Simulation summary

HSE06 on r2SCAN geometries predicts that a Ga atom (bonded to 4 O; 3.24 Å from the defect) at interstitial H (charge +1; as a hydroxyl; nearest metals Ga at 2.4 Å, Zn at 2.5 Å, In at 2.9 Å, Zn at 2.9 Å and Zn at 3.0 Å) in underdense amorphous InGaZnO₄ of density 5.24 g/cm³ (remark: such values missed their lab check; a learned potential made the glass; includes a lasting rearrangement of the glass) has a ⁷¹Ga quadrupolar coupling constant C_Q of 13.6 MHz.
DFT-r2SCAN predicts that a Ga atom (bonded to 4 O at 1.83 to 1.92 Å) in a-In–Ga–Zn–O with cation ratio In:Ga:Zn = 2:2:1 (no defects, quench #3) (remark: such values missed their lab check; a learned potential made the glass) has a ⁷¹Ga quadrupolar coupling constant C_Q of 22.8 MHz and an asymmetry parameter η of the electric field gradient tensor of 0.53.